Q: What does r2SCAN+rVV10 give for the band of the torsion of OH bonded to Si (one mode per cell) at the reacting site before the step Zn-O-H* + HfCl4 → Zn-O-HfCl3* + HCl (earlier: ZnMe2 binds at O-H and loses Me as CH4, then H2O replaces the grafted group's Me with OH, releasing CH4) on α-cristobalite SiO2(101) with 4.9 single silanols per nm² (1.6 nm² cell) (remark: not checked against measurements)?
A: The surface-normal component of the infrared intensity per cell is 0.7 km/mol.